compound	symmetry	method	energy separation ΔE to the next valence band [eV]
CdCs2HP	#11	r2SCAN+rVV10	0.00